First-principles data

Crystal & Space group & Case & Functional & Remark & ΔE$_{f}$ [eV] \\
\hline
SnGeO$_{4}$ & Pnc2 & neutral Ge-on-Sn antisite defect, 24-atom cell, μ$_{i}$ = μ$_{i}$(pure element) & rSCAN & doubtful: it includes the strain energy of another functional's geometry & 0.56 \\
AgCu$_{2}$Al$_{3}$ & P2/m & neutral vacant Al site (next to 4 Ag, 6 Al and 2 Cu), 36-atom cell, μ$_{i}$ = μ$_{i}$(pure element) & WC & doubtful: it includes the strain energy of another functional's geometry & 0.65 \\
LuThAl$_{6}$ & P$\bar{6}$m2 & neutral vacant Al site (12-fold site), 24-atom cell, μ$_{i}$ = μ$_{i}$(pure element) & PBEsol & - & 1.77 \\
CrB-type zirconium monosilicide & - & neutral Zr-on-Si antisite defect, Zr-rich case, periodic cell with 28 atoms & PBE & - & 2.13 \\